Computed values

α-TeO2 [P41212] (-1% uniaxial strain along [001]) was studied in PBEsol, where its E_strained − E_unstrained equals 0.634 meV atom⁻¹ and its σ (uniaxial, tension positive) equals -1.299 GPa. InIrNbLi [No. 216] was studied in vdW-DF-C09, where its effective mass of electrons equals 0.30 m0. Within PBEsol, Pb3SeO6 [No. 148] is found to have a θ_D from elastic constants of 234.6 K. CuNi [No. 221] (lattice fixed to that of IrCu) was studied in optB86b-vdW, where its DOS within ~0.2 eV of E_F equals 1.727 states/eV per atom, its average Fermi velocity equals 1.722 10⁵ m/s, its spin polarization near the Fermi level equals -63.35 % and its maximum local spin moment equals 0.267 Bohr magnetons.